Simulation summary

Task: estimate the DFT-PBEsol result for MnMoIr₆ [P6̄m2] (120° magnetic spiral).
Answer: magnetization M 0.00 μ_B/atom

Q: What does HSE06@PBE give for TeBr [C2/m]?
A: The computed band gap is 1.40 eV.

Task: estimate the MACE-MPA-0 (machine-learned potential) result for TiNi₂B₄ [Immm].
Answer: ΔEf -0.57 eV/atom

Task: estimate the DFT (LDA) result for Pd₃RhNi [Cm].
Answer: density of states within about 0.2 eV of the Fermi energy 1.847 states/eV per atom, near-EF spin polarization -8.65 % and largest on-site spin moment 0.680 Bohr magnetons

Q: What does DFT-PBEsol give for Zn₃SnS₄ [Pm3̄m]?
A: The density of states within about 0.2 eV of the Fermi energy is 0.180 states/eV per atom, the Hill-averaged shear modulus GH is 39.93 GPa, the Young's modulus (Voigt–Reuss–Hill average) is 103.5 GPa, the elastic stiffness c11 is 146.0 GPa, the elastic stiffness c12 is 53.79 GPa and the elastic stiffness c44 is 36.26 GPa.

Q: What does DFT-PBEsol give for Nb₂Co₂SiGe [P4̄m2]?
A: The ΔEf is -0.63 eV/atom.

Q: What does HSEsol give for Ta2TiSi3C6 [P3m1] (+3% biaxial strain in the (11-20) plane, other dimensions held)?
A: The strain energy Es is 32.62 meV/atom and the mean in-plane stress (negative in compression) is 13.98 GPa.

Task: estimate the DFT-PBEsol result for Ta₃NbO₁₀ [P1] (-1.5% [100] uniaxial strain).
Answer: V/N 11.9 Å3/atom